Simulation summary

HSE06 hybrid DFT predicts that ThZrTiO6 (Cm) (+1.6% uniaxial strain along [100]) has a lattice parameter a of 10.42 angstrom, a b of 3.876 angstrom, a c of 7.138 angstrom, a mass per unit volume of 6.252 g/cc, an avg. NN distance rNN of 1.997 angstrom and a shortest Th–neighbor distance in the first coordination shell of 2.313 angstrom. PET-OMat-S (machine-learned potential) predicts that orthorhombic ZrZnPbAl (Pmmm, no. 47) has a lowest ω_opt(Γ) (< 0 if imaginary) of 85.89 cm^-1. r2SCAN meta-GGA gives orthorhombic Nb₅Ag (Cmmm, no. 65) (+0.8% uniaxial strain parallel to [001]) a calculated band-gap energy of 0.00 eV. r2SCAN meta-GGA gives rhombohedral Ru₄Nb₃C₆ (R3̄m, no. 166) a mass per unit volume of 8.399 g/cc, an avg. NN distance rNN of 2.079 angstrom, a lattice parameter a of 3.218 angstrom, a c of 49.92 angstrom and a Ru-site bond distance averaged over the first neighbor shell of 1.983 angstrom. GGA-PBEsol gives monoclinic Tl₂PbBr₄ (C2/m, no. 12) (-1.2% uniaxial strain parallel to [100]) an atomic volume of 34.6 Å^3/atom. PET-OMat-S (machine-learned potential) gives cubic IrIn₄ (Im3̄m, no. 229) (at the lattice parameters of FeIn₄) a polycrystalline P-wave velocity of 4.087 km s⁻¹, a transverse elastic wave velocity in the polycrystal of 2.103 km s⁻¹ and a Debye temperature derived from elastic moduli of 245.4 K. GGA-PBEsol predicts that tetragonal ordered HfIrCoIn₀.₅Ga₀.₅ (P4̄m2, no. 115) (P4̄m2-ordered, unlike-pair fraction 67%) has an atomic volume of 15.1 Å^3/atom. DFT-LDA gives tetragonal GeSn₂Zn₃O₆ (P4mm, no. 99) (pressure: 2 GPa) an orientationally averaged effective hole mass (harmonic average) of 0.941 m_e.